HISS run on N dangling bond (backed by two Ga and one Al) with Se in place of the N near the interface of Al2O3 on Al0.25Ga0.75N(0001), 1.3 Å inside Al0.25Ga0.75N from interface 2, Al2O3/Al0.25Ga0.75N on the (000-1) N face (remark: one site in one model; not checked against measurements) finished: passivation reaction energy (negative if exothermic) exchanging atoms with trigonal Se and N2 molecules (Fermi level at mid-gap of Al0.25Ga0.75N) = -0.90 eV